DFT results

## Ca2Pd2Al (space group Immm, No. 71)
r2SCAN meta-GGA results
orbital-resolved DOS at EF for Ca 3d (eV⁻¹ per Ca atom): 0.27
orbital-resolved DOS at EF for Pd 4d (eV⁻¹ per Pd atom): 0.14
orbital-resolved DOS at EF for Al 3p (eV⁻¹ per Al atom): 0.76

## Zr4Co2In4Sn (space group P2/m, No. 10)
r2SCAN meta-GGA results
orbital-resolved DOS at EF for Zr 4d (eV⁻¹ per Zr atom): 0.42
orbital-resolved DOS at EF for Co 3d (eV⁻¹ per Co atom): 0.23
orbital-resolved DOS at EF for In 5s (eV⁻¹ per In atom): 0.022
orbital-resolved DOS at EF for In 5p (eV⁻¹ per In atom): 0.13
orbital-resolved DOS at EF for Sn 5s (eV⁻¹ per Sn atom): 0.027
orbital-resolved DOS at EF for Sn 5p (eV⁻¹ per Sn atom): 0.13

## Y2Ru5GeSi2 (space group P4/mbm)
r2SCAN meta-GGA results
orbital-resolved DOS at EF for Y 4d (eV⁻¹ per Y atom): 0.24
orbital-resolved DOS at EF for Ru 4d (eV⁻¹ per Ru atom): 0.37
orbital-resolved DOS at EF for Ge 4s (eV⁻¹ per Ge atom): 0.009
orbital-resolved DOS at EF for Ge 4p (eV⁻¹ per Ge atom): 0.13
orbital-resolved DOS at EF for Si 3p (eV⁻¹ per Si atom): 0.097

## Ni5AlP2 (space group Immm)
r2SCAN meta-GGA results
orbital-resolved DOS at EF for Ni 3d (eV⁻¹ per Ni atom): 0.59
orbital-resolved DOS at EF for Al 3p (eV⁻¹ per Al atom): 0.25
orbital-resolved DOS at EF for P 3p (eV⁻¹ per P atom): 0.42

## RhAu2Zn2 (space group Cmmm, No. 65)
r2SCAN meta-GGA results
orbital-resolved DOS at EF for Rh 4d (eV⁻¹ per Rh atom): 0.30
orbital-resolved DOS at EF for Au 5d (eV⁻¹ per Au atom): 0.055
orbital-resolved DOS at EF for Zn 3d (eV⁻¹ per Zn atom): 0.009

## LaIrSiP (space group P4/nmm)
r2SCAN meta-GGA results
orbital-resolved DOS at EF for La 5d (eV⁻¹ per La atom): 0.36
orbital-resolved DOS at EF for La 4f (eV⁻¹ per La atom): 0.090
orbital-resolved DOS at EF for Ir 5d (eV⁻¹ per Ir atom): 0.26
orbital-resolved DOS at EF for Si 3p (eV⁻¹ per Si atom): 0.15
orbital-resolved DOS at EF for P 3p (eV⁻¹ per P atom): 0.25

## Zr2PdPt9 (space group P4/mmm, No. 123)
r2SCAN meta-GGA results
orbital-resolved DOS at EF for Zr 4d (eV⁻¹ per Zr atom): 0.32
orbital-resolved DOS at EF for Pd 4d (eV⁻¹ per Pd atom): 1.10
orbital-resolved DOS at EF for Pt 5d (eV⁻¹ per Pt atom): 0.75

## SrAgIn2 (space group Cmcm, No. 63)
r2SCAN meta-GGA results
orbital-resolved DOS at EF for Sr 4d (eV⁻¹ per Sr atom): 0.37
orbital-resolved DOS at EF for Ag 4d (eV⁻¹ per Ag atom): 0.035
orbital-resolved DOS at EF for In 5s (eV⁻¹ per In atom): 0.057
orbital-resolved DOS at EF for In 5p (eV⁻¹ per In atom): 0.34

## silver antimony ditelluride (space group P4/mmm, No. 123)
r2SCAN+rVV10 results
orbital-resolved DOS at EF for Ag 4d (eV⁻¹ per Ag atom): 0.11
orbital-resolved DOS at EF for Sb 5s (eV⁻¹ per Sb atom): 0.029
orbital-resolved DOS at EF for Sb 5p (eV⁻¹ per Sb atom): 0.48
orbital-resolved DOS at EF for Te 5s (eV⁻¹ per Te atom): 0.029
orbital-resolved DOS at EF for Te 5p (eV⁻¹ per Te atom): 0.32

## K2SrSn4 (space group C2/c, No. 15)
r2SCAN meta-GGA results
orbital-resolved DOS at EF for Sr 4d (eV⁻¹ per Sr atom): 0.098
orbital-resolved DOS at EF for Sn 5s (eV⁻¹ per Sn atom): 0.019
orbital-resolved DOS at EF for Sn 5p (eV⁻¹ per Sn atom): 0.15

## Zr3CSe3 (space group P21/m, No. 11)
r2SCAN meta-GGA results
orbital-resolved DOS at EF for Zr 4d (eV⁻¹ per Zr atom): 0.44
orbital-resolved DOS at EF for C 2p (eV⁻¹ per C atom): 0.041
orbital-resolved DOS at EF for Se 4p (eV⁻¹ per Se atom): 0.086

## Ba2Pt6SnSb (space group C2/m, No. 12)
r2SCAN meta-GGA results
orbital-resolved DOS at EF for Ba 5d (eV⁻¹ per Ba atom): 0.21
orbital-resolved DOS at EF for Pt 5d (eV⁻¹ per Pt atom): 0.29
orbital-resolved DOS at EF for Sn 5s (eV⁻¹ per Sn atom): 0.024
orbital-resolved DOS at EF for Sn 5p (eV⁻¹ per Sn atom): 0.39
orbital-resolved DOS at EF for Sb 5s (eV⁻¹ per Sb atom): 0.050
orbital-resolved DOS at EF for Sb 5p (eV⁻¹ per Sb atom): 0.49

## WRu4Ga3 (space group R-3m, No. 166)
r2SCAN meta-GGA results
orbital-resolved DOS at EF for W 5d (eV⁻¹ per W atom): 0.26
orbital-resolved DOS at EF for Ru 4d (eV⁻¹ per Ru atom): 0.44
orbital-resolved DOS at EF for Ga 4s (eV⁻¹ per Ga atom): 0.011
orbital-resolved DOS at EF for Ga 4p (eV⁻¹ per Ga atom): 0.083

## VFe4Rh (space group F-43m, No. 216)
r2SCAN meta-GGA results
orbital-resolved DOS at EF for V 3d (eV⁻¹ per V atom): 2.08
orbital-resolved DOS at EF for Fe 3d (eV⁻¹ per Fe atom): 0.77
orbital-resolved DOS at EF for Rh 4d (eV⁻¹ per Rh atom): 1.23

## Ni2GaTe3 (space group P-3m1, No. 164)
r2SCAN+rVV10 results
orbital-resolved DOS at EF for Ni 3d (eV⁻¹ per Ni atom): 0.35
orbital-resolved DOS at EF for Ga 4s (eV⁻¹ per Ga atom): 0.11
orbital-resolved DOS at EF for Ga 4p (eV⁻¹ per Ga atom): 0.32
orbital-resolved DOS at EF for Te 5s (eV⁻¹ per Te atom): 0.025
orbital-resolved DOS at EF for Te 5p (eV⁻¹ per Te atom): 0.25

## Ca2YCu (space group P4mm)
r2SCAN meta-GGA results
orbital-resolved DOS at EF for Ca 3d (eV⁻¹ per Ca atom): 0.39
orbital-resolved DOS at EF for Y 4d (eV⁻¹ per Y atom): 1.02
orbital-resolved DOS at EF for Cu 3d (eV⁻¹ per Cu atom): 0.086